{"compound": "PtCo2Se4", "space_group": "Fd-3m", "method": "r2SCAN meta-GGA", "optical reflectivity R at 450 nm [%]": 47, "optical reflectivity R at 550 nm [%]": 52, "optical reflectivity R at 633 nm [%]": 50, "optical reflectivity R at 650 nm [%]": 50}
{"compound": "Ir6Ru5Co", "space_group": "Immm", "method": "r2SCAN meta-GGA", "N(EF) with SOC [per eV per atom]": 0.91, "cohesive energy with SOC [eV atom⁻¹]": 6.14}
{"compound": "K2Ac2PaTe6", "space_group": "C2/m", "method": "r²SCAN+rVV10", "cell volume per atom [Å^3/atom]": 42.3}
{"compound": "BiAg2LaO2S2", "space_group": "P4mm", "method": "r2SCAN meta-GGA", "⟨V_Bader⟩(Ag) [Å3]": 17.9, "⟨V_Bader⟩(La) [Å3]": 19.0, "⟨V_Bader⟩(Bi) [Å3]": 19.3, "⟨V_Bader⟩(O) [Å3]": 12.7, "⟨V_Bader⟩(S) [Å3]": 23.7}